DFT results

Crystal	Case	Theory	Remark	¹¹⁵In quadrupolar coupling constant C_Q [MHz]
amorphous-phase InGaZnO4	In atom (bonded to 5 O and 1 H; to 6 O without the defect; 2.25 Å from the defect) at an O vacancy holding one H (charge -1; as H on metal; the missing O was bonded to 3 In and 1 Ga; nearest metals In at 2.1 Å, In at 2.3 Å, Ga at 2.4 Å, In at 2.6 Å and Ga at 3.7 Å)	HSE06 on r2SCAN geometries	such values missed their lab check, which had only other elements; a learned potential made the glass; metals trap two of the electrons, and in HSE06 such forms are almost never as stable as charge +1	330